Calculated properties

B3LYP-D4/C-PCM run on first intermediate in the aqueous cleavage of the Si-N bond of SiCl(OH)2-NHSiH3 (a cluster model of nitride with leftover Cl) by water, 3 further explicit waters, in pure water, associative path; at this point: adduct finished: length of the Si–N bond to the leaving group = 1.713 Å
ωB97X-D3(BJ) run on reactant complex of the gas-phase reaction Si(CH3)2(N(CH3)2)2 + cyclo[NHSiH2NHSiH2] → Si(CH3)2(N(CH3)2)(NHSiH2NHSiH2N(CH3)2), singlet; second reactant: a molecular model of a silazane ring of two Si; surface modeled: silicon nitride finished: Si–N distance for the longer bond formed in the reaction = 3.32 Å, bond order from Mayer analysis of the longer Si–N bond formed on going from reactants to products = 0.04
B3LYP-D4/C-PCM run on second intermediate in the aqueous cleavage of the Si-N bond of Si(NHSiH3)3-NH2 (a cluster model of silicon nitride) by HF with H3PO4, 3 further explicit waters, etchant at 1 mol/L, its parts already together, associative path; at this point: adduct finished: length of the Si–N bond to the leaving group = 2.024 Å, silicon–oxygen distance in the new bond = 1.768 Å, entering group–reaction centre–leaving group bond angle = 177 °
B3LYP-D4/C-PCM run on fifth intermediate in the aqueous cleavage of the Si-N bond of Si(NH2)3-NHSiH3 (a cluster model of silicon nitride) by HF with H3O⁺, 3 further explicit waters, etchant at 1 mol/L, its parts already together, associative path; at this point: adduct finished: length of the Si–N bond to the leaving group = 2.003 Å
B3LYP-D4/C-PCM run on first transition state of the Si-N bond-breaking wet-etch reaction of Si(OH)3-NH2 (SiN_x cluster model) with aqueous OH⁻, 1 further explicit water, etchant at 1 mol/L, associative path; at this point: Si-O forms and H transfer finished: length of the Si–N bond to the leaving group = 1.714 Å, magnitude of the imaginary vibrational frequency = 195 cm^-1, forming Si–O bond distance = 2.399 Å, ∠(incoming group···central atom–leaving group) = 83 °
B3LYP-D4/C-PCM run on first intermediate in the aqueous cleavage of the Si-N bond of SiF3-NHSiH3 (a cluster model of silicon nitride) by OH⁻ with N(CH3)4⁺, 3 further explicit waters, etchant at 1 mol/L, its parts already together, associative path; at this point: adduct finished: length of the Si–N bond to the leaving group = 1.728 Å, silicon–oxygen distance in the new bond = 1.672 Å, entering group–reaction centre–leaving group bond angle = 125 °
B3LYP-D4/C-PCM run on the first intermediate in the aqueous cleavage of the Si-N bond of Si(NHSiH3)2F-NHSiH3 (a cluster model of silicon nitride) by NH2O⁻, 3 further explicit waters, etchant at 1 mol/L, associative path; at this point: adduct finished: length of the Si–N bond to the leaving group = 1.748 Å, silicon–oxygen distance in the new bond = 1.801 Å, entering group–reaction centre–leaving group bond angle = 94 °
B3LYP-D4/C-PCM run on third transition state of HF attack on the silicon nitride model cluster Si(NHSiH3)2(NH2)-NHSiH3 in aqueous solution (Si–N cleavage pathway), 3 further explicit waters, etchant at 1 mol/L, associative path; at this point: Si-N breaks finished: length of the Si–N bond to the leaving group = 2.523 Å, magnitude of the imaginary vibrational frequency = 110 cm^-1
B3LYP-D4/C-PCM run on second intermediate in the aqueous cleavage of the Si-N bond of Si(OSiH3)3-NHSiH3 (a cluster model of silicon oxynitride) by water, 3 further explicit waters, in pure water, associative path; at this point: adduct finished: length of the Si–N bond to the leaving group = 1.775 Å
B3LYP-D4/C-PCM run on first intermediate formed when HF2⁻ cleaves the Si-N bond of Si(OH)F2-NHSiH3 (a silicon nitride model cluster) in water, 3 further explicit waters, etchant at 1 mol/L, associative path; at this point: adduct finished: length of the Si–N bond to the leaving group = 1.749 Å
B3LYP-D4/C-PCM run on intermediate in the aqueous cleavage of the Si-N bond of Si(OH)3-NHBH2 (a cluster model of SiBN) by water, 3 further explicit waters, in pure water, associative path; at this point: adduct finished: length of the Si–N bond to the leaving group = 1.858 Å
B3LYP-D4/C-PCM run on the third transition state in the aqueous cleavage of the Si-N bond of Si(OH)3-NHSiH3 (a cluster model of silicon nitride) by HO2⁻ (keeping its O-O bond), 3 further explicit waters, etchant at 1 mol/L, associative path; at this point: H transfer finished: length of the Si–N bond to the leaving group = 2.046 Å, magnitude of the imaginary vibrational frequency = 794 cm^-1
B3LYP-D4/C-PCM run on third intermediate in the aqueous cleavage of the Si-N bond of Si(NH2)F2-NH2 (a cluster model of silicon nitride) by HF2⁻, 3 further explicit waters, etchant at 1 mol/L, associative path; at this point: adduct finished: length of the Si–N bond to the leaving group = 1.980 Å
B3LYP-D4/C-PCM run on second transition state in the aqueous cleavage of the Si-N bond of Si(OH)3-NHSiF3 (a cluster model of silicon nitride) by F⁻, 3 further explicit waters, etchant at 1 mol/L, associative path; at this point: Si-N breaks finished: length of the Si–N bond to the leaving group = 2.479 Å, magnitude of the imaginary vibrational frequency = 119 cm^-1
B3LYP-D4/C-PCM run on second transition state in the aqueous cleavage of the Si-N bond of Si(NH2)F2-NH2 (a cluster model of silicon nitride) by acid hydrolysis with H3O⁺, 3 further explicit waters, etchant at 1 mol/L, associative path; at this point: H transfer finished: length of the Si–N bond to the leaving group = 1.960 Å, magnitude of the imaginary vibrational frequency = 396 cm^-1
B3LYP-D4/C-PCM run on the sixth intermediate in the aqueous cleavage of the Si-N bond of Si(NHSiH3)2F-NHSiH3 (a cluster model of silicon nitride) by HF with H3O⁺, 3 further explicit waters, etchant at 1 mol/L, its parts already together, associative path; at this point: adduct finished: length of the Si–N bond to the leaving group = 1.937 Å, silicon–oxygen distance in the new bond = 1.718 Å, entering group–reaction centre–leaving group bond angle = 88 °
B3LYP-D4/C-PCM run on fourth transition state in the aqueous cleavage of the Si-N bond of Si(NHSiH3)(NH2)2-NH2 (a cluster model of silicon nitride) by acid hydrolysis with H3O⁺, 3 further explicit waters, etchant at 1 mol/L, associative path; at this point: Si-N breaks finished: length of the Si–N bond to the leaving group = 2.845 Å, magnitude of the imaginary vibrational frequency = 110 cm^-1
B3LYP-D4/C-PCM run on first intermediate in the aqueous cleavage of the Si-N bond of Si(NHSiH3)(NH2)2-NH2 (a cluster model of silicon nitride) by HF with H3O⁺, 3 further explicit waters, etchant at 1 mol/L, its parts already together, associative path; at this point: adduct finished: length of the Si–N bond to the leaving group = 1.698 Å, silicon–oxygen distance in the new bond = 1.876 Å, entering group–reaction centre–leaving group bond angle = 90 °
B3LYP-D4/C-PCM run on first transition state in the aqueous cleavage of the Si-N bond of Si(NHSiH3)2F-NHSiH3 (a cluster model of silicon nitride) by acid hydrolysis with H3O⁺, 3 further explicit waters, etchant at 1 mol/L, associative path; at this point: Si-O forms finished: length of the Si–N bond to the leaving group = 1.687 Å, magnitude of the imaginary vibrational frequency = 50 cm^-1, forming Si–O bond distance = 2.744 Å, ∠(incoming group···central atom–leaving group) = 79 °
B3LYP-D4/C-PCM run on the second intermediate in the aqueous cleavage of the Si-N bond of Si(NHSiH3)F2-NHSiH3 (a cluster model of silicon nitride) by water, 3 further explicit waters, in pure water, associative path; at this point: adduct finished: length of the Si–N bond to the leaving group = 1.729 Å, silicon–oxygen distance in the new bond = 1.712 Å, entering group–reaction centre–leaving group bond angle = 119 °
B3LYP-D4/C-PCM run on the first transition state in the aqueous cleavage of the Si-N bond of Si(NH2)3-NHCH3 (a cluster model of SiCN) by H3PO4, 3 further explicit waters, etchant at 1 mol/L, associative path; at this point: Si-O forms and H transfer finished: length of the Si–N bond to the leaving group = 1.886 Å, magnitude of the imaginary vibrational frequency = 36 cm^-1, forming Si–O bond distance = 2.681 Å, ∠(incoming group···central atom–leaving group) = 170 °
B3LYP-D4/C-PCM run on the transition state in the aqueous cleavage of the Si-N bond of Si(CH3)3-NHSiH3 (a cluster model of SiCN) by H3PO4, 3 further explicit waters, etchant at 1 mol/L, direct path with no adduct; at this point: Si-O forms and Si-N breaks finished: length of the Si–N bond to the leaving group = 1.990 Å, magnitude of the imaginary vibrational frequency = 85 cm^-1, forming Si–O bond distance = 2.389 Å, ∠(incoming group···central atom–leaving group) = 180 °
B3LYP-D4/C-PCM run on the fifth intermediate in the aqueous cleavage of the Si-N bond of Si(NH2)3-NHSiH3 (a cluster model of silicon nitride) by water (helped by ethylenediamine), 3 further explicit waters, etchant at 1 mol/L, associative path; at this point: adduct finished: length of the Si–N bond to the leaving group = 2.002 Å, silicon–oxygen distance in the new bond = 1.614 Å, entering group–reaction centre–leaving group bond angle = 90 °
B3LYP-D4/C-PCM run on third transition state in the aqueous cleavage of the Si-N bond of Si(NHSiH3)2F-NHSiH3 (a cluster model of silicon nitride) by acid hydrolysis with H3O⁺, 3 further explicit waters, etchant at 1 mol/L, associative path; at this point: H transfer finished: length of the Si–N bond to the leaving group = 1.804 Å, magnitude of the imaginary vibrational frequency = 903 cm^-1
ωB97X-D3(BJ) run on transition state of the gas-phase reaction Si(CH3)2(N(CH3)2)2 + cyclo[OSiH2OSiH2OSiH2] → Si(CH3)2(N(CH3)2)(OSiH2OSiH2OSiH2N(CH3)2), singlet path; second reactant: a molecular model of a siloxane ring of three Si; surface modeled: silica finished: forming Si–N bond length = 1.97 Å, Mayer bond order of the forming Si-N bond = 0.61
B3LYP-D4/C-PCM run on fifth intermediate in the aqueous cleavage of the Si-N bond of Si(NH2)2F-NH2 (a cluster model of silicon nitride) by HF with H3O⁺, 3 further explicit waters, etchant at 1 mol/L, its parts already together, associative path; at this point: adduct finished: length of the Si–N bond to the leaving group = 1.929 Å, silicon–oxygen distance in the new bond = 1.723 Å, entering group–reaction centre–leaving group bond angle = 92 °
B3LYP-D4/C-PCM run on transition state 1 of the Si(CH3)(NH2)2-NHSiH3 + HF2⁻ reaction in water (Si–N scission, cluster model of SiCN), 3 further explicit waters, etchant at 1 mol/L, associative path; at this point: Si-F forms finished: length of the Si–N bond to the leaving group = 1.717 Å, magnitude of the imaginary vibrational frequency = 92 cm^-1, forming Si–F bond distance = 2.310 Å, ∠(incoming group···central atom–leaving group) = 79 °
B3LYP-D4/C-PCM run on first transition state in the aqueous cleavage of the Si-N bond of Si(NHSiH3)3-NH2 (a cluster model of silicon nitride) by OH⁻ with N(CH3)4⁺, 3 further explicit waters, etchant at 1 mol/L, its parts already together, associative path; at this point: Si-O forms finished: length of the Si–N bond to the leaving group = 1.747 Å, magnitude of the imaginary vibrational frequency = 120 cm^-1, forming Si–O bond distance = 2.554 Å, ∠(incoming group···central atom–leaving group) = 80 °
B3LYP-D4/C-PCM run on second intermediate in the aqueous cleavage of the Si-N bond of Si(OH)3-NH2 (a cluster model of silicon nitride) by water (helped by ethylenediamine), 3 further explicit waters, etchant at 1 mol/L, associative path; at this point: adduct finished: length of the Si–N bond to the leaving group = 2.009 Å
B3LYP-D4/C-PCM run on second transition state in the aqueous cleavage of the Si-N bond of Si(NH2)2(OH)-NHSiH3 (a cluster model of silicon nitride) by F⁻, 3 further explicit waters, etchant at 1 mol/L, associative path; at this point: H transfer finished: length of the Si–N bond to the leaving group = 1.940 Å, magnitude of the imaginary vibrational frequency = 692 cm^-1
B3LYP-D4/C-PCM run on the fourth intermediate in the aqueous cleavage of the Si-N bond of Si(NH2)3-NHSi(OH)3 (a cluster model of silicon nitride) by OH⁻, 3 further explicit waters, etchant at 1 mol/L, associative path; at this point: adduct finished: length of the Si–N bond to the leaving group = 2.025 Å, silicon–oxygen distance in the new bond = 1.615 Å, entering group–reaction centre–leaving group bond angle = 93 °
B3LYP-D4/C-PCM run on fourth transition state in the aqueous cleavage of the Si-N bond of Si(OH)2-NH in the ring Si(OH)2NH(SiH2NH)2 (a cluster model of silicon nitride) by water (helped by H3PO4), 3 further explicit waters, etchant at 1 mol/L, associative path; at this point: Si-N breaks finished: length of the Si–N bond to the leaving group = 2.426 Å, magnitude of the imaginary vibrational frequency = 161 cm^-1